DFT results

According to ωB97M-V//ωB97X-D3(BJ), the gas-phase dissociative electron attachment e⁻ + nBuNH2 → CH3CH2CH2CHNH2 + H⁻ (parent molecule: butylamine) (remark: not checked against measurements) has a thermochemical onset at 0 K of 3.10 eV.
At the r2SCAN-D4//ωB97X-D3(BJ) level, the gas-phase ion-pair formation e⁻ + Pd(PF3)2 → Pd(PF3)⁺ + PF3⁻ + e⁻ (remark: not checked against measurements) shows a thermochemical onset at 0 K of 10.18 eV.